When a Zn atom (neighbours O at 1.92, 1.95 and 2.06 Å; H at 1.73 Å; nearest metal Zn at 2.83 Å; 1.73 Å from the defect) at an O vacancy holding one H (charge +1; as H on metal; the missing O was bonded to 3 In and 1 Zn; nearest metals Zn at 2.0 Å, In at 2.2 Å, In at 2.2 Å, In at 2.7 Å and Zn at 3.3 Å) in non-crystalline In-Zn oxide of metal composition In:Zn = 1:1 is calculated with HSE06 on r2SCAN geometries (remark: such values missed their lab check; a learned potential made the glass), the ⁶⁷Zn NMR quadrupolar coupling parameter C_Q is 19.8 MHz and the asymmetry η<sub>Q</sub> of the quadrupole coupling tensor is 0.75.
When a Zn atom (neighbours O at 1.87, 1.95 and 2.02 Å; H at 1.64 Å; nearest metal Zn at 2.75 Å; 1.64 Å from the defect) at an O vacancy holding one H (charge +1; as H on metal; the missing O was bonded to 4 Zn; nearest metals Zn at 1.7 Å, Zn at 2.0 Å, Zn at 2.4 Å, Zn at 2.6 Å and Zn at 3.4 Å) in non-crystalline In-Zn oxide of metal composition In:Zn = 1:3 is calculated with LAK on r2SCAN geometries (remark: such values missed their lab check; a learned potential made the glass; includes a lasting rearrangement of the glass), the ⁶⁷Zn NMR quadrupolar coupling parameter C_Q is 17.4 MHz and the asymmetry η<sub>Q</sub> of the quadrupole coupling tensor is 0.46.
We ran HSE06 on r2SCAN geometries on a Zn atom (bonded to 4 O at 1.90 to 2.10 Å) (the higher in coupling of 2 such) in amorphous 1:1:4 indium-gallium-zinc oxide (pristine structure from quench run 2) (remark: such values missed their lab check; a learned potential made the glass) and found that its ⁶⁷Zn NMR quadrupolar coupling parameter C_Q is 30.4 MHz.
We ran r²SCAN on a Zn atom (bonded to 3 O; to 4 O without the defect; 1.59 Å from the defect) at an O vacancy (charge 0; the missing O was bonded to 2 Ga and 1 Zn; nearest metals Zn at 1.6 Å, Ga at 1.6 Å, Ga at 1.6 Å, Ga at 3.1 Å and Ga at 3.3 Å) in amorphous 1:2:1 indium-gallium-zinc oxide (remark: such values missed their lab check; a learned potential made the glass) and found that its ⁶⁷Zn NMR quadrupolar coupling parameter C_Q is 12.9 MHz and its asymmetry η<sub>Q</sub> of the quadrupole coupling tensor is 0.88.